Simulation summary

Ba2AgZn3In4 (P-4m2) / BEEF-vdW / DOS within ~0.4 eV of EF: 0.550 states/eV per atom